DFT results

Compound	Functional	589 nm refractive index for polarization 29° off the c-axis	Refractive index along the b axis at 589 nm	Refractive index at 589 nm in a direction 20° from the a axis	expt.
γ-K2CO3	r²SCAN shifted to the HSE06 gap	1.47	1.57	1.58	refractive index = 1.531 (monoclinic, at 589 nm)